DLPNO-CCSD(T)/CBS//B3LYP-D4 plus ωB97M-V/SMD solvation with no outer waters run on aqueous ligand exchange reaction [TiO(OH)4]²⁻ + C6H5NO2 → [TiO(C6H4NO2)(OH)3]²⁻ + H2O, ligand, in any protonation state: picolinate (remark: not checked against measurements, and ωB97M-V/SMD's mean absolute error on binding constants is 9.3 log units) finished: log10(K_eq) at T = 25 °C = 9.8
rev-vdW-DF2 run on HF adsorbed on Co/Si-terminated CoSi2(110) (remark: this method missed its lab check on binding energies) finished: harmonic-oscillator adsorption free energy at 10 Pa, 200 °C = 0.70 eV, harmonic-oscillator adsorption free energy at 10 Pa, 300 °C = 0.89 eV, harmonic-oscillator adsorption free energy at 10 Pa, 400 °C = 1.07 eV